DFT results

Compound, Space group, Theory, Magnetic moment [μB per atom]
Y5Hg4Tl, "P4/mmm, #123", DFT (r2SCAN), 0.00